β-thorium disilicide / r²SCAN / binding energy per atom relative to free atoms 5.72 eV/atom
triphylite (lithium iron phosphate) / r²SCAN / binding energy per atom relative to free atoms 5.22 eV/atom
GdSi (gadolinium monosilicide) (space group Pnma, No. 62) / r2SCAN+rVV10 / binding energy per atom relative to free atoms 5.42 eV/atom
AlB2-type titanium diboride / r²SCAN / binding energy per atom relative to free atoms 6.79 eV/atom [experimental value: cohesive energy = 435 kcal/mol (298 K)]
LuNi2B2C (lutetium nickel borocarbide) (space group I4/mmm, No. 139) / r²SCAN / binding energy per atom relative to free atoms 6.13 eV/atom
HfAg (space group P4/nmm) / r²SCAN / binding energy per atom relative to free atoms 4.76 eV/atom
cotunnite-type stannous chloride, on the r2SCAN+rVV10 structure / RPA / binding energy per atom relative to free atoms 3.00 eV/atom [experimental value: cohesive energy = 3.13 eV per atom (heats of formation)]
chalcopyrite cadmium tin arsenide / r²SCAN / binding energy per atom relative to free atoms 2.70 eV/atom
YCu (space group Pm-3m, No. 221) / r²SCAN / binding energy per atom relative to free atoms 4.24 eV/atom
B2 PdAl (space group Pm-3m) / r²SCAN / binding energy per atom relative to free atoms 4.74 eV/atom
K2B4O7 (space group P-1) / r²SCAN / binding energy per atom relative to free atoms 6.13 eV/atom
BaV2O5(SeO3) (space group Pnma, No. 62) / r2SCAN+rVV10 / binding energy per atom relative to free atoms 5.50 eV/atom